Calculated properties

Formula; Space group; System; Functional; Remark; Isotropic ²⁹Si hyperfine coupling a [MHz]; Axial ²⁹Si hyperfine coupling b (A∥ = a + 2b) [MHz]
4H-carborundum; -; complex formed by Si-site P and a Si-site vacancy (P_Si–V_Si), 4H polytype, charge -1, spin 1, on the hexagonal site of Si and the quasi-cubic site of Si, about Cs symmetry, nucleus: Si with 4 C at 1.82 to 1.90 Å, 1.82 Å from the atom with the most spin, mean of 2 alike; HSE06; the isotropic part lacks core polarization; 14.3; 0.14
diamond cubic elemental silicon; -; complex formed by As on a lattice site and F in an interstitial position (As_Si–F_i), charge +1, spin 1/2, about Cs symmetry, nucleus: Si with 4 Si at 2.32 to 2.35 Å, 2.32 Å from the atom with the most spin, mean of 2 alike; PBEsol on HSE06 geometries; "this charge is never the stable one; probably depends on the cell's size; the isotropic part lacks core polarization"; -26.1; -1.98
disilicon dinitride oxide; No. 36; complex formed by N-site C and a N-site vacancy (C_N–V_N), charge +3, spin 1/2, about C1 symmetry, nucleus: Si with 1 O at 1.61 Å, 2 N at 1.71 to 1.72 Å and 1 C at 1.81 Å, 1.81 Å from the atom with the most spin; DD-PBE0 on HSE06 geometries; the isotropic part lacks core polarization; 31.6; -0.99
beta-trisilicon tetranitride; -; N-site P (P_N), charge -1, spin 1/2, on the N site with 3 Si at a mean 1.74 Å, about C1 symmetry, nucleus: Si with 3 N at 1.75 to 1.76 Å, 1 P at 2.18 Å and 1 Si at 2.45 Å, with the most spin; HSE06; "this charge is never the stable one; the isotropic part lacks core polarization"; -272; -34.1